Computed values

compound	space group	case	observed	method	remark	result
ilmenite CdSnO3	R-3	(0001) slab, film thickness 10.0 Å	-	PBEsol	-	nearest-neighbor distance averaged over all atoms 2.085 Å; height difference between the highest and lowest nuclei in the film 7.943 Å; shortest interatomic distance 2.040 Å
hcp Ag	-	(10-10) slab, film thickness 12.4 Å	-	LDA	doubtful	density of states within about 0.2 eV of the Fermi energy 0.297 states/eV per atom
BaTaS3	P63/mmc	Nb incorporated on the Ta sublattice, x_Nb = 25%	-	r²SCAN+rVV10	doubtful	density of states within about 0.4 eV of the Fermi energy 0.239 states/eV per atom
Bi2Sb2S3Te3	C2/m	sheet, 1 layer	-	PBE+D3(BJ)	-	CBM depth below vacuum 4.67 eV
GaAlP2	R3m	(11-20) surface, 3.9 Å film	-	RPBE	-	VBM depth below vacuum 5.67 eV
NaMnF4	P21/c	(001) slab, film thickness 11.2 Å	-	PBE	-	VBM depth below vacuum 6.49 eV
face-centered cubic Zr	-	(001) slab, film thickness 11.3 Å	-	r2SCAN	-	density of states within about 0.2 eV of the Fermi energy 1.708 states/eV per atom
ordered InGa0.5Al0.5O3	P-6m2	Cd incorporated on the In sublattice, 1 of 6 replaced	-	PBEsol+D3(BJ)	doubtful: it includes the strain energy of another functional's geometry	energy of substitution 2.87 eV
ordered In0.2Ga0.4Al0.4As0.2P0.8	Cm	-	-	PBE	-	electron effective mass 0.11 m_e
IrPdGe	P4/nmm	-	-	r2SCAN	-	calculated bandgap 0.00 eV
TaMoS2Se2	P-6m2	-	-	rev-vdW-DF2	doubtful	density of states within about 0.4 eV of the Fermi energy 0.396 states/eV per atom
PbTe	Fm-3m	-	band gap = 0.29 eV (bulk)	RPBE	-	calculated bandgap 0.76 eV